When a 2D slab of ordered SnS1.8Se0.2 is calculated with DFT-PBEsol, the mh* (harmonic average over directions) is 0.423 m₀. When rhombohedral CuLaNCl (space group R3m) is calculated with revPBE (remark: doubtful), the mh* (harmonic average over directions) is 2.255 m₀. We ran DFT-r2SCAN on cubic RbSnBr3 (rubidium tin bromide) (space group Pm-3m) and found that its mh* (harmonic average over directions) is 0.057 m₀. When monoclinic Zn2HfSnN4 (zinc hafnium tin nitride) (space group Pc) (-0.75% axial strain in the [010] direction) is calculated with DFT-PBE (remark: doubtful), the mh* (harmonic average over directions) is 0.496 m₀. When Mg3ZnO4 (space group Pmmm) (+1.12% shear strain between [001] and [100]) is calculated with PBE+D3(BJ), the mh* (harmonic average over directions) is 1.400 m₀. We ran DFT-PBEsol on orthorhombic ordered Ga0.75Al0.25Sb0.5As0.5 (space group Pmm2) (remark: doubtful: the gap is so narrow that the bands may be inverted) and found that its mh* (harmonic average over directions) is 0.051 m₀. We ran RPBE on tetragonal SiSe2 (space group I-42d) (fixed GeSe2 cell) and found that its mh* (harmonic average over directions) is 1.283 m₀. When trigonal Se (space group P3_121) is calculated with DFT (LDA) (remark: doubtful: it relaxed to a cell whose proportions differ from the given one's by over 8%), the mh* (harmonic average over directions) is 0.129 m₀. When Se (P3121) is measured, the hole mass is 1.4 m_e (trigonal, density-of-states). When tetragonal Sr3HfTi2O9 (strontium hafnium titanium oxide) (space group P4/mmm) (biaxial ε∥ = +1%, (100) plane) is calculated with DFT-PBEsol, the mh* (harmonic average over directions) is 1.751 m₀, the elastic strain energy is 2.832 meV per atom and the average in-plane stress (tensile positive) is 3.817 GPa. We ran DFT-r2SCAN on monoclinic YSc4AlN6 (yttrium scandium aluminum nitride) (space group Cm) and found that its mh* (harmonic average over directions) is 0.368 m₀. We ran DFT-PBEsol on perovskite TaKO3 (biaxial ε∥ = +0.8%, (111) plane) (remark: doubtful) and found that its mh* (harmonic average over directions) is 1.462 m₀. We ran mBJ on monoclinic ScAlO3 (scandium aluminum oxide) (space group Cm) (remark: doubtful) and found that its mh* (harmonic average over directions) is 3.760 m₀. When tetragonal TiSiO4 (space group P-42_1m) is calculated with DFT-PBE, the mh* (harmonic average over directions) is 1.936 m₀. We ran DFT-PBE on GeSe (space group P63mc) (at 2 GPa) and found that its mh* (harmonic average over directions) is 0.282 m₀. We ran DFT (LDA) on monoclinic In2GeSiO7 (space group Cm) (biaxial ε∥ = -0.75%, (001) plane) and found that its mh* (harmonic average over directions) is 2.181 m₀. We ran GLLB-SC on a 2D slab of PtSe2 (platinum selenide) (+2.4% in-plane uniaxial strain perpendicular to the shortest lattice vector) and found that its mh* (harmonic average over directions) is 1.348 m₀.